Computed values

- Ge monovacancy in the vicinity of the Si0.5Ge0.5(001)/SiO2 interface with Si0.5Ge0.5 epitaxially strained to Si, 6.4 Å into the Si0.5Ge0.5 from interface 1, at a site bonded to 2 Ge + 2 Si: TASK (remark: one site in one model; one charge is only metastable; the defect moves or rebonds away from this site; the same calculation in HSE06 missed its lab check) transition level above valence band of Si0.5Ge0.5 (-3/-4) 1.22 eV